compound, space group, case, functional, result
ordered Mg0.4Cd0.2Zn0.4Se, No. 44, -, N12, effective mass of electrons 0.14 m₀
Ba5Sr2, R-3m, "(11-20) surface, 10.2 Å film", r²SCAN+D4, specific surface energy 0.37 J/m^2
TiMoW4PtAl, No. 6, -, PBEsol, E_f -0.16 eV atom⁻¹
V3Te, No. 223, "Cr_{V}, 1 out of 24", r2SCAN, average DOS within approximately ±0.4 eV of the Fermi level 0.636 states/eV per atom